Calculations on Na3Ca2PaSe6 (C2/m, monoclinic) with r²SCAN + spin-orbit coupling yield a spin-splitting energy ΔE (VB) of 0.00 meV, a valence-band linear Rashba/Dresselhaus spin-splitting coefficient of 0.00 eV Å, a magnitude of the conduction-band spin splitting of 0.00 meV and a linear spin-splitting coefficient of the conduction band of 0.00 eV Å.
Calculations on Cs6Bi4O9 (P-1, triclinic) with r²SCAN + spin-orbit coupling yield a spin-splitting energy ΔE (VB) of 0.00 meV, a valence-band linear Rashba/Dresselhaus spin-splitting coefficient of 0.00 eV Å, a magnitude of the conduction-band spin splitting of 0.00 meV and a linear spin-splitting coefficient of the conduction band of 0.00 eV Å.